PBEsol gives Hf4CN3 [Pm-3m, no. 221] (remark: doubtful: it includes the strain energy of another functional's geometry) an alloy formation enthalpy from the Fm-3m parent compounds HfC and HfN of -42.19 meV per atom.
MS2 gives Hf4C3N [Pm-3m, no. 221] (remark: doubtful) an alloy formation enthalpy from the Fm-3m parent compounds HfC and HfN of -57.30 meV per atom.